Compound	Symmetry	System	Method	Volume [Å³ per atom]
tetragonal Sn₅Se₄	I4/m	-	DFT-PBEsol	28.6
monoclinic TaPtS₄	P2/m	at 2 GPa	rVV10	19.6
cubic ordered Zr₀.₇₅Ti₀.₂₅O₂	P4̄3m	at 2.5 GPa	DFT-PBEsol	10.7
ZnSc4As4S	R3m	-	DFT-r2SCAN	26.7